First-principles data

MnFe14Ga (Cmmm) / r2SCAN / largest atomic moment 3.19 μB / magnetisation 2.41 T / size of the spin polarisation at Fermi level 54 % / lead of parallel spins over the best other order 10 meV per magnetic atom
Al$_{5}$Co$_{6}$Fe (Cmmm, orthorhombic) / r2SCAN / largest atomic moment 3.03 μB / magnetisation 0.00 T / size of the spin polarisation at Fermi level 0.00 % / lead of parallel spins over the best other order -13 meV per magnetic atom
θ-Al$_{13}$Fe$_{4}$ (C2/m, monoclinic) / r2SCAN (remark: the magnetic order is undecided) / largest atomic moment 0.99 μB / magnetisation 0.00 T / size of the spin polarisation at Fermi level 0.00 % / lead of parallel spins over the best other order -2 meV per magnetic atom
CoY$_{3}$O$_{6}$ (Cmc2$_{1}$, orthorhombic) / r2SCAN+rVV10 (remark: the magnetic order is undecided) / largest atomic moment 2.72 μB / magnetisation 0.35 T / lead of parallel spins over the best other order 2 meV per magnetic atom
Zn$_{4}$Cr$_{3}$TiP$_{8}$O$_{28}$ (P1, triclinic) / r2SCAN+U (remark: the magnetic order is undecided) / largest atomic moment 3.14 μB / magnetisation 0.33 T / lead of parallel spins over the best other order 0.0 meV per magnetic atom
Y$_{4}$N$_{3}$ (R-3m, rhombohedral) / r2SCAN (remark: the magnetic order is undecided) / largest atomic moment 0.10 μB / magnetisation 0.02 T / size of the spin polarisation at Fermi level 7 %
NbTeSe (R3m, rhombohedral) / r2SCAN (remark: the magnetic order is undecided) / largest atomic moment 0.54 μB / magnetisation 0.13 T / size of the spin polarisation at Fermi level 59 % / lead of parallel spins over the best other order 1 meV per magnetic atom
NiZn$_{7}$Hg$_{8}$O$_{16}$ (R-3m, rhombohedral) / r2SCANh (remark: the magnetic order is undecided) / largest atomic moment 1.69 μB / magnetisation 0.00 T
Sn$_{3}$CoFe$_{2}$ (Cmmm, orthorhombic) / r2SCAN / largest atomic moment 2.69 μB / magnetisation 0.71 T / size of the spin polarisation at Fermi level 29 % / lead of parallel spins over the best other order 8 meV per magnetic atom
Ni$_{7}$Na$_{2}$O$_{14}$ (P-1, triclinic) / r2SCANh / largest atomic moment 0.87 μB / magnetisation 0.00 T / lead of parallel spins over the best other order -3 meV per magnetic atom
1T-MnLi$_{2}$O$_{2}$ / r2SCAN+U / largest atomic moment 4.28 μB / magnetisation 0.00 T / lead of parallel spins over the best other order -20 meV per magnetic atom
ZrHf$_{7}$Cr$_{8}$F$_{48}$ (I4/mmm, tetragonal) / r2SCAN+U (remark: the magnetic order is undecided) / largest atomic moment 3.17 μB / magnetisation 0.00 T / lead of parallel spins over the best other order -1 meV per magnetic atom